Calculated properties

crystal & space group & method & result \\
\hline
orthorhombic ScGaAlN$_3$ & #44 & GGA-PBEsol & hole mass (harmonic mean over directions) 0.501 m_e; shear modulus (Hill average) 138.3 GPa; Young's modulus (Hill average) 345.0 GPa; Poisson's ratio (Hill average) 0.247; longitudinal speed of sound in a polycrystal 8.860 km/s \\
trigonal Pb$_5$S$_4$Te & #156 & TM & hole mass (harmonic mean over directions) 0.714 m_e \\
trigonal NaLuTe$_2$ & #164 & GGA-PBEsol & hole mass (harmonic mean over directions) 0.269 m_e; shear modulus (Hill average) 20.27 GPa; Young's modulus (Hill average) 50.44 GPa; elastic constant C11 66.29 GPa; elastic constant C12 23.46 GPa \\
monoclinic Sr$_2$Ca$_2$I$_3$Br$_5$ & #8 & r2SCAN meta-GGA & hole mass (harmonic mean over directions) 1.012 m_e \\